DFT results

crystal	case	theory	remark	isotropic ¹¹⁵In hyperfine coupling [MHz]	principal ¹¹⁵In hyperfine value (smallest in size) [MHz]	principal ¹¹⁵In hyperfine value (middle in size) [MHz]	principal ¹¹⁵In hyperfine value (largest in size) [MHz]
amorphous 1:1:2 indium-gallium-zinc oxide	In atom (neighbours O at 2.06, 2.07, 2.08, 2.17 and 2.23 Å; nearest metal Ga at 3.05 Å; 2.83 Å from the defect) at an O vacancy holding two H (charge +1; as two H on metals; the missing O was bonded to 1 In and 3 Zn; nearest metals Zn at 1.8 Å, Zn at 2.1 Å, In at 2.1 Å, Zn at 2.6 Å and Zn at 3.5 Å)	r²SCAN	a learned potential made the glass; this method's Ga and In couplings were 30 to 70% too small in two measured radicals; the isotropic part lacks core polarization; this form is never the stable one in HSE06	-34.6	-33.8	-34.5	-35.4
amorphous In-Ga-Zn oxide (In:Ga:Zn = 5:1:3)	In atom (neighbours O at 2.14, 2.14, 2.15 and 2.16 Å; nearest metal In at 3.15 Å; 1.99 Å from the defect) with the most spin in its sphere at an O vacancy (charge +1; the missing O was bonded to 4 In; nearest metals In at 2.0 Å, In at 2.3 Å, In at 2.4 Å, In at 2.6 Å and In at 3.7 Å)	LAK on r²SCAN geometries	not checked against measurements; a learned potential made the glass; it may ionize in a larger cell; the isotropic part lacks core polarization; this form is never the stable one in HSE06	3591	3490	3493	3792
amorphous InGaZnO4	In atom (neighbours O at 2.03, 2.08, 2.11 and 2.21 Å; nearest metal Ga at 2.95 Å; 2.33 Å from the defect) at an O vacancy (charge +1; the missing O was bonded to 1 In and 2 Ga; nearest metals Ga at 2.2 Å, In at 2.3 Å, Ga at 2.9 Å, In at 2.9 Å and Zn at 3.6 Å)	HSE06 on r²SCAN geometries	not checked against measurements; a learned potential made the glass; this method's Ga and In couplings were 30 to 70% too small in two measured radicals; the isotropic part lacks core polarization; this form is never the stable one in HSE06	1878	1804	1816	2012
amorphous 2:1:2 indium-gallium-zinc oxide	In atom (neighbours O at 2.04, 2.08, 2.13, 2.16 and 2.18 Å; nearest metal Zn at 3.01 Å; 4.5 Å from the defect) at interstitial H (charge 0; as H on metal; nearest metals Zn at 1.7 Å, Ga at 3.0 Å, Zn at 3.4 Å, In at 3.4 Å and In at 3.5 Å)	HSE06 on r²SCAN geometries	a learned potential made the glass; the structure isn't a minimum in HSE06; this method's Ga and In couplings were 30 to 70% too small in two measured radicals; the isotropic part lacks core polarization; this form is never the stable one in HSE06	-30.7	-27.8	-31.9	-32.5
amorphous In2O3	In atom (neighbours O at 2.08, 2.09, 2.12, 2.28 and 2.38 Å; nearest metal In at 3.29 Å; 4.12 Å from the defect) at an O vacancy (charge +1; the missing O was bonded to 4 In; nearest metals In at 1.9 Å, In at 2.2 Å, In at 2.3 Å, In at 2.6 Å and In at 3.6 Å)	HSE06 on r²SCAN geometries	not checked against measurements; a learned potential made the glass; it may ionize in a larger cell; this method's Ga and In couplings were 30 to 70% too small in two measured radicals; the isotropic part lacks core polarization; this form is never the stable one in HSE06	189	188	189	191
indium zinc oxide (amorphous, 1 In per 1 Zn)	In atom (neighbours O at 2.09, 2.19, 2.21, 2.28, 2.29 and 2.30 Å; nearest metal In at 3.22 Å; 4.86 Å from the defect) at an O vacancy (charge +1; the missing O was bonded to 4 In; nearest metals In at 2.1 Å, In at 2.3 Å, In at 2.4 Å, In at 2.4 Å and Zn at 3.3 Å)	HSE06 on r²SCAN geometries	not checked against measurements; a learned potential made the glass; it may ionize in a larger cell; this method's Ga and In couplings were 30 to 70% too small in two measured radicals; the isotropic part lacks core polarization; this form is never the stable one in HSE06	147	144	145	152
amorphous 1:1:4 indium-gallium-zinc oxide	In atom (neighbours O at 2.12, 2.15, 2.18 and 2.22 Å; nearest metal Zn at 3.06 Å; 1.7 Å from the defect) with the most spin in its sphere at an O vacancy (charge +1; the missing O was bonded to 2 In and 2 Zn; nearest metals In at 1.7 Å, Zn at 2.0 Å, Zn at 2.3 Å, Ga at 3.0 Å and In at 3.1 Å)	LAK on r²SCAN geometries	not checked against measurements; a learned potential made the glass; the isotropic part lacks core polarization; this form is never the stable one in HSE06	2398	2314	2320	2561
amorphous 3:1:2 indium-gallium-zinc oxide	In atom (neighbours O at 2.08, 2.09, 2.18, 2.39 and 2.53 Å; nearest metal Zn at 3.24 Å; 1.98 Å from the defect) with the most spin in its sphere at an O vacancy (charge +1; the missing O was bonded to 3 In; nearest metals In at 2.0 Å, In at 2.0 Å, In at 2.2 Å, Ga at 3.5 Å and Zn at 3.7 Å)	LAK on r²SCAN geometries	not checked against measurements; a learned potential made the glass; the isotropic part lacks core polarization; this form is never the stable one in HSE06	1715	1657	1658	1831
amorphous In-Ga-Zn oxide (In:Ga:Zn = 3:2:1)	In atom (neighbours O at 2.06, 2.10, 2.11, 2.14 and 2.24 Å; nearest metal Ga at 2.98 Å; 6.04 Å from the defect) at an O vacancy holding one H (charge 0; as H on metal; the missing O was bonded to 2 In, 1 Ga and 1 Zn; nearest metals Ga at 1.9 Å, In at 2.4 Å, Zn at 2.5 Å, In at 2.6 Å and In at 3.6 Å)	LAK on r²SCAN geometries	not checked against measurements; a learned potential made the glass; it may ionize in a larger cell; the isotropic part lacks core polarization; this form is never the stable one in HSE06	37.1	36.3	36.4	38.7
amorphous In-Zn oxide (In:Zn = 1:2)	In atom (neighbours O at 2.08, 2.09, 2.11, 2.17 and 2.20 Å; nearest metal Zn at 3.05 Å; 4.82 Å from the defect) at an O vacancy (charge +1; the missing O was bonded to 2 In and 2 Zn; nearest metals In at 2.0 Å, Zn at 2.3 Å, Zn at 2.5 Å, In at 2.7 Å and Zn at 3.2 Å)	HSE06 on r²SCAN geometries	not checked against measurements; a learned potential made the glass; it may ionize in a larger cell; this method's Ga and In couplings were 30 to 70% too small in two measured radicals; the isotropic part lacks core polarization; this form is never the stable one in HSE06	43.8	42.5	42.7	46.4
indium zinc oxide (amorphous, 1 In per 3 Zn)	In atom (neighbours O at 2.04, 2.04, 2.11 and 2.22 Å; nearest metal Zn at 2.96 Å; 2.32 Å from the defect) at an O vacancy (charge +1; the missing O was bonded to 2 In and 1 Zn; nearest metals Zn at 1.8 Å, In at 2.2 Å, In at 2.3 Å, Zn at 3.2 Å and Zn at 3.3 Å)	HSE06 on r²SCAN geometries	not checked against measurements; a learned potential made the glass; it may ionize in a larger cell; this method's Ga and In couplings were 30 to 70% too small in two measured radicals; the isotropic part lacks core polarization; this form is never the stable one in HSE06	155	144	145	175
amorphous In-Ga-Zn oxide (In:Ga:Zn = 1:3:6)	In atom (neighbours O at 2.06, 2.07, 2.10, 2.13 and 2.24 Å; nearest metal Zn at 3.20 Å; 5.04 Å from the defect) at an O vacancy (charge +1; the missing O was bonded to 2 Ga and 1 Zn; nearest metals Ga at 1.7 Å, Zn at 2.6 Å, Zn at 3.1 Å, Ga at 3.2 Å and Zn at 3.5 Å)	LAK on r²SCAN geometries	not checked against measurements; a learned potential made the glass; the isotropic part lacks core polarization; this form is never the stable one in HSE06	224	219	219	234
amorphous 2:1:1 indium-gallium-zinc oxide	In atom (neighbours O at 2.07, 2.15, 2.18, 2.19 and 2.27 Å; nearest metal In at 3.15 Å; 2.11 Å from the defect) at an O vacancy (charge +1; the missing O was bonded to 2 In and 1 Ga; nearest metals In at 2.0 Å, In at 2.1 Å, Ga at 2.8 Å, Zn at 3.7 Å and Ga at 3.8 Å)	r²SCAN	not checked against measurements; a learned potential made the glass; this method's Ga and In couplings were 30 to 70% too small in two measured radicals; the isotropic part lacks core polarization; this form is never the stable one in HSE06	529	505	506	577
amorphous 1:2:1 indium-gallium-zinc oxide	In atom (neighbours O at 2.09, 2.11, 2.16, 2.18 and 2.27 Å; nearest metal Ga at 2.97 Å; 3.97 Å from the defect) at an O vacancy holding one H (charge 0; as H on metal; the missing O was bonded to 1 In, 1 Ga and 1 Zn; nearest metals In at 2.0 Å, Zn at 2.1 Å, Ga at 2.5 Å, Ga at 3.2 Å and Zn at 3.5 Å)	LAK on r²SCAN geometries	not checked against measurements; a learned potential made the glass; the isotropic part lacks core polarization; this form is never the stable one in HSE06	-44.4	-42.2	-43.3	-47.7
indium gallium oxide (amorphous, 3 In per 1 Ga)	In atom (neighbours O at 2.10, 2.13, 2.16, 2.26, 2.27 and 2.29 Å; nearest metal In at 3.13 Å; 4.31 Å from the defect) at an O vacancy (charge +1; the missing O was bonded to 1 In and 2 Ga; nearest metals Ga at 1.7 Å, In at 2.1 Å, Ga at 2.1 Å, Ga at 3.2 Å and In at 3.2 Å)	r²SCAN	not checked against measurements; a learned potential made the glass; this method's Ga and In couplings were 30 to 70% too small in two measured radicals; the isotropic part lacks core polarization; this form is never the stable one in HSE06	103	99.0	100	111
indium gallium oxide (amorphous, 1 In per 2 Ga)	In atom (neighbours O at 2.13, 2.18, 2.22, 2.25 and 2.26 Å; H at 2.06 Å; nearest metal Ga at 3.08 Å; 2.06 Å from the defect) at an O vacancy holding one H (charge 0; as H on metal; the missing O was bonded to 2 In and 1 Ga; nearest metals Ga at 1.8 Å, In at 2.2 Å, In at 2.3 Å, Ga at 3.0 Å and Ga at 3.4 Å)	HSE06 on r²SCAN geometries	not checked against measurements; a learned potential made the glass; this method's Ga and In couplings were 30 to 70% too small in two measured radicals; the isotropic part lacks core polarization; this form is never the stable one in HSE06	77.5	70.4	71.4	90.8
amorphous 1:3:2 indium-gallium-zinc oxide	In atom (neighbours O at 2.08, 2.08, 2.14, 2.31 and 2.31 Å; nearest metal Zn at 3.17 Å; 4.2 Å from the defect) at an O vacancy (charge +1; the missing O was bonded to 2 In and 2 Zn; nearest metals In at 1.9 Å, In at 2.3 Å, Zn at 2.3 Å, Zn at 2.4 Å and Zn at 3.4 Å)	r²SCAN	not checked against measurements; a learned potential made the glass; this method's Ga and In couplings were 30 to 70% too small in two measured radicals; the isotropic part lacks core polarization; this form is never the stable one in HSE06	436	431	431	445
amorphous 2:1:3 indium-gallium-zinc oxide	In atom (neighbours O at 2.06, 2.07, 2.08, 2.18 and 2.28 Å; nearest metal Ga at 3.27 Å; 4.31 Å from the defect) at an O vacancy (charge +1; the missing O was bonded to 2 In and 2 Zn; nearest metals Zn at 2.0 Å, In at 2.1 Å, In at 2.4 Å, Zn at 2.8 Å and In at 3.4 Å)	LAK on r²SCAN geometries	not checked against measurements; a learned potential made the glass; it may ionize in a larger cell; the isotropic part lacks core polarization; this form is never the stable one in HSE06	89.0	88.0	89.0	90.0
amorphous 4:1:1 indium-gallium-zinc oxide	In atom (neighbours O at 2.07, 2.11, 2.12 and 2.29 Å; H at 2.40 Å; nearest metal Zn at 2.90 Å; 1.94 Å from the defect) at an O vacancy holding one H (charge 0; as H on metal; the missing O was bonded to 2 In, 1 Ga and 1 Zn; nearest metals Zn at 1.9 Å, In at 1.9 Å, Zn at 2.7 Å, In at 2.7 Å and In at 3.5 Å)	LAK on r²SCAN geometries	not checked against measurements; a learned potential made the glass; it may ionize in a larger cell; the isotropic part lacks core polarization; this form is never the stable one in HSE06	1493	1434	1437	1608
indium gallium oxide (amorphous, 1 In per 1 Ga)	In atom (neighbours O at 2.03, 2.07 and 2.08 Å; nearest metal Ga at 2.93 Å; 1.49 Å from the defect) with the most spin in its sphere at an O vacancy (charge +1; the missing O was bonded to 1 In and 2 Ga; nearest metals In at 1.5 Å, Ga at 1.8 Å, Ga at 3.5 Å, Ga at 3.5 Å and In at 3.5 Å)	LAK on r²SCAN geometries	not checked against measurements; a learned potential made the glass; the isotropic part lacks core polarization; this form is never the stable one in HSE06	2334	2230	2236	2537
amorphous In-Zn oxide (In:Zn = 1:5)	In atom (neighbours O at 2.06, 2.13, 2.18, 2.18 and 2.19 Å; nearest metal Zn at 2.94 Å; 4.95 Å from the defect) at an O vacancy (charge +1; the missing O was bonded to 1 In and 3 Zn; nearest metals Zn at 1.3 Å, Zn at 1.7 Å, Zn at 2.3 Å, In at 2.6 Å and Zn at 3.3 Å)	r²SCAN	not checked against measurements; a learned potential made the glass; it may ionize in a larger cell; this method's Ga and In couplings were 30 to 70% too small in two measured radicals; the isotropic part lacks core polarization; this form is never the stable one in HSE06	96.0	94.0	94.0	101
amorphous 10:1:1 indium-gallium-zinc oxide	In atom (neighbours O at 2.06, 2.10, 2.15, 2.23 and 2.33 Å; nearest metal In at 2.96 Å; 2.34 Å from the defect) at an O vacancy (charge +1; the missing O was bonded to 2 In and 1 Ga; nearest metals Ga at 2.0 Å, In at 2.3 Å, In at 2.7 Å, Zn at 3.6 Å and Ga at 3.8 Å)	LAK on r²SCAN geometries	not checked against measurements; a learned potential made the glass; the isotropic part lacks core polarization; this form is never the stable one in HSE06	360	334	336	410
amorphous 5:1:6 indium-gallium-zinc oxide	In atom (neighbours O at 2.08, 2.12, 2.13, 2.15 and 2.17 Å; nearest metal Zn at 3.02 Å; 4.37 Å from the defect) at an O vacancy holding one H (charge 0; as H on metal; the missing O was bonded to 2 In and 2 Zn; nearest metals In at 1.8 Å, In at 2.0 Å, In at 2.5 Å, Zn at 2.5 Å and Zn at 2.8 Å)	LAK on r²SCAN geometries	not checked against measurements; a learned potential made the glass; it may ionize in a larger cell; the isotropic part lacks core polarization; this form is never the stable one in HSE06	48.3	45.1	45.3	54.5
indium zinc oxide (amorphous, 5 In per 1 Zn)	In atom (neighbours O at 2.06, 2.10, 2.12, 2.27 and 2.42 Å; nearest metal In at 3.24 Å; 2.0 Å from the defect) at an O vacancy (charge +1; the missing O was bonded to 3 In; nearest metals In at 1.9 Å, In at 2.0 Å, In at 2.1 Å, In at 3.5 Å and In at 3.8 Å)	HSE06 on r²SCAN geometries	not checked against measurements; a learned potential made the glass; it may ionize in a larger cell; this method's Ga and In couplings were 30 to 70% too small in two measured radicals; the isotropic part lacks core polarization; this form is never the stable one in HSE06	1024	989	993	1089